With transition-state theory on optB88-vdW//r²SCAN+rVV10 (no better than guessing on published processes), we obtain for the initial uptake of hydridodimethylaluminium with no inhibitor on bare TiN(100) versus amorphous SiO2 with 4.1 OH per nm² (precursor at 10 Pa) (remark: r2SCAN+rVV10 missed its lab check on sticking probabilities; first steps on ideal surfaces, not a film's selectivity; one patch of a glass that a learned potential made; the limits are for a further step that takes 1 s or no time; the slab has a lower form; this approach missed its lab check on selectivity; uptake on TiN(100) may be too high) a lower bound of log10 of the TiN(100)-to-SiO₂ uptake-rate ratio at 350 °C of -2.6 and an upper-bound log10 uptake-rate ratio TiN(100)/SiO₂ at 350 °C of 0.0.